{"formula": "CaO₁₀V₄", "sg": "Pmm2", "xc": "r2SCAN+U", "hole mass (along a) [m_e]": 3.9, "hole mass (along b) [m_e]": 34}
{"formula": "YRhAl", "sg": "Pnma", "xc": "DFT (r2SCAN)", "permittivity at 633 nm (ε1)": 0.17, "permittivity at 633 nm (ε2)": 14}
{"formula": "F₆HgLiTl", "sg": "P3̄1c", "xc": "DFT (r2SCAN)", "electrons per atom (filled shells, Tl 6s)": 0.6, "band centre from the valence band top (filled shells, Tl 6s) [eV]": -5.11, "electrons per atom (filled shells, Tl 6p)": 0.5, "band centre from the valence band top (filled shells, Tl 6p) [eV]": -2.92, "electrons per atom (filled shells, Hg 5d)": 9.9, "band centre from the valence band top (filled shells, Hg 5d) [eV]": -3.37}
{"formula": "AgIn₅Sc₆", "sg": "P2/m", "xc": "DFT (r2SCAN)", "magnetic moment [μB/atom]": 0.00}
{"formula": "NbPt₃Rh", "sg": "Cmcm", "xc": "DFT (r2SCAN)", "volume [Å³/atom]": 15.3}
{"formula": "Ga₂S₂Se₂Zn", "sg": "C2", "xc": "hybrid DFT (HSE06)", "calculated least direct gap [eV]": 2.85, "calculated band gap with spin-orbit coupling [eV]": 2.80}
{"formula": "GaS₈W₄", "sg": "F4̄3m", "xc": "DFT (r2SCAN)", "log moment slope with log volume": 0.19, "hydrostatic bulk modulus [GPa]": 108}
{"formula": "Er₂GeRh₃", "sg": "R3̄m", "xc": "DFT (r2SCAN)", "mean Bader basin volume (Er) [Å³]": 15.1, "mean Bader basin volume (Rh) [Å³]": 19.3, "mean Bader basin volume (Ge) [Å³]": 15.4}
{"formula": "HLiNNa", "sg": "Pnma", "xc": "DFT (r2SCAN)", "calculated least direct gap [eV]": 1.57}
{"formula": "Pb2MgTeO8", "sg": "Cmmm", "xc": "DFT (r2SCAN)", "electron mass (along c) [m_e]": 0.19, "electron mass (along b) [m_e]": 0.20, "electron mass (along a) [m_e]": 0.21}
{"formula": "CoRuSi", "sg": "P4/nmm", "xc": "DFT (r2SCAN)", "colour CIELAB (L*)": 77, "colour CIELAB (a*)": 1, "colour CIELAB (b*)": 3, "colour CIELAB (C*)": 3}
{"formula": "In₇La", "sg": "Fm3̄m", "xc": "DFT (r2SCAN)", "electrons per atom (filled shells, In 5p)": 1.7, "band centre from the Fermi level (filled shells, In 5p) [eV]": -3.10}
{"formula": "BrF₂K₃", "sg": "Immm", "xc": "r2SCAN+rVV10", "calculated least direct gap [eV]": 5.28}
{"formula": "CaLa2Ga3", "sg": "P4/mmm", "xc": "DFT (r2SCAN)", "unscreened plasma energy of free electrons [eV]": 3.81, "least unscreened plasma energy over polarisations [eV]": 3.62, "lowest plasmon [eV]": 11.29, "plasmonic quality −ε1/ε2 at 633 nm": 0.24, "sunlight absorbed by an opaque piece [%]": 38, "daylight through a 10 nm film [%]": 20}
{"formula": "B₂BiO₆Sc", "sg": "R3̄", "xc": "DFT (r2SCAN)", "shear modulus [GPa]": 64.0, "Young's modulus [GPa]": 168, "Poisson ratio": 0.31, "density [g/cm³]": 5.41, "hydrostatic bulk modulus [GPa]": 144, "universal anisotropy index": 1.2}
{"formula": "ordered AgBSe₀.₅S₁.₅", "sg": "C2", "xc": "DFT (r2SCAN)", "elastic constant (C11) [GPa]": 101, "elastic constant (C12) [GPa]": 70.3, "elastic constant (C13) [GPa]": 75.5, "elastic constant (C22) [GPa]": 141, "elastic constant (C23) [GPa]": 78.3, "elastic constant (C33) [GPa]": 148}